- Zr3TaSi2Ge2 in Fmmm: PBE (remark: doubtful: the cell and its end members may not have kept one structure) ΔE$_{mix}$ vs. Pmmm Zr$_2$SiGe and Pmmm Ta$_2$SiGe 13.96 meV atom⁻¹
- BiIr2NbS8, neutral vacancy on the Ir sublattice (VIr) (site 2 of 2) in a sheet, cell size N_atoms = 36: PBEsol valence band maximum below the vacuum level 5.55 eV
- monoclinic HfW$_3$O$_8$ in C2/m: LAK (remark: doubtful: it includes the strain energy of another functional's geometry) E$_{form}$ -2.36 eV atom⁻¹
- antiferrodistortive STO, neutral Ti$_\text{Sr}$ defect, 40-site supercell: PBEsol+U (remark: doubtful: the moment doesn't fit the electron count, so bands are partly filled on this k-mesh) net spin magnetic moment per cell 1.462 Bohr magnetons, largest on-site spin moment 0.921 Bohr magnetons
- triclinic ordered Si$_{0.5}$Ge$_{1.5}$N$_2$O in P1: WC (remark: doubtful) orientationally averaged effective hole mass (harmonic average) 2.564 m₀
- orthorhombic Zr$_2$TiSnN$_4$Cl$_4$ in Fmm2: PBE+D3(BJ) E$_{form}$ -1.36 eV atom⁻¹
- hexagonal vanadium monoselenide in P6$_3$/mmc: HSE03 (remark: not the ground state) calculated band gap E$_g$ 0.00 eV
- tetragonal ZnTi$_4$As$_4$Se(001) slab in I4/mmm, 10.1 Å thick film: rev-vdW-DF2 electron work function 4.31 eV
- molybdenum phosphide, (10-10) surface slab, ≈8 Å thick, P → As substitution at the outermost P sites: PBE electron work function 4.63 eV
- monoclinic GeSi$_2$O$_6$ in C2, B$_\text{Si}$ defect, 25% B-doped: PBE net spin magnetic moment per cell 1 Bohr magnetons, largest on-site spin moment 0.268 Bohr magnetons
- monoclinic ordered Ga$_{0.5}$Al$_{0.5}$(100) slab in C2/m, 18.9 Å thick film: PBEsol calculated band gap E$_g$ 0.00 eV
- orthorhombic PtPdSi$_2$(100) slab in Pmn2$_1$, 3.6 Å thick film: PBE DOS near E$_F$ (about ±0.2 eV) 0.626 states/eV per atom
- orthorhombic Ba$_2$ScTaO$_6$ in Amm2, N$_\text{O}$ defect (next to 2 Ta), substituted fraction x = 1/18: PBE (remark: doubtful: the moment doesn't fit the electron count, so bands are partly filled on this k-mesh) net spin magnetic moment per cell 0.555 Bohr magnetons, largest on-site spin moment 0.197 Bohr magnetons
- monoclinic ordered Al$_{0.5}$In$_{0.25}$Ga$_{0.25}$Te$_{0.25}$Se$_{0.75}$ in Cm: PBE+D3(BJ) average layer-to-layer distance 8.261 Å
- 2H-WSSe in P6$_3$mc, 2D sheet, 1 ML: LDA (remark: doubtful) E$_{vac}$ − E$_{CBM}$ 3.55 eV
- 14H-cadmium iodide, 2D sheet, 3-layer: LDA valence band maximum below the vacuum level 6.43 eV
- Li4Zn4AsP3 in P-43m: PBEsol (remark: doubtful) static dielectric constant 15.8
- CaZrSi2 in Amm2: PBE a 3.757 Å, b lattice parameter 4.095 Å, unit cell dimension c 10.45 Å, density 3.875 g cm⁻³, mean NN distance 2.645 Å, minimum nearest-neighbour distance 2.458 Å
- In, (111) film, about 8 Å thick, with Au for the outermost In: LDA+SOC electron work function 4.35 eV
- CoZnSiO4 in Imma: PBE largest on-site spin moment 2.659 Bohr magnetons
- hexagonal Sr$_3$CrN$_3$ in P6$_3$/m: r2SCAN calculated band gap E$_g$ 0.00 eV
- monoclinic ordered CoGe$_{0.5}$Si$_{0.5}$(100) slab in P2$_1$, 9.0 Å thick film: PET-OMat-S (machine-learned potential) specific surface energy 1.41 J m⁻²
- orthorhombic Ti$_2$CrN$_3$(010) slab in Immm, 4.2 Å thick film: PBEsol DOS near E$_F$ (about ±0.2 eV) 0.431 states/eV per atom, spin polarization ratio near the Fermi energy 3.25 %, largest on-site spin moment 2.427 Bohr magnetons
- orthorhombic ordered W$_{0.25}$Mo$_{0.75}$ in Cmmm, Ta$_\text{Mo}$ defect (next to 8 Mo), 3.7% Ta-doped: PBEsol a 3.141 Å, b lattice parameter 4.436 Å, unit cell dimension c 8.894 Å, ⟨d$_{NN}$⟩ (dopant site, 8-fold coordination) 2.736 Å, relative change in mean atomic volume 0.193 %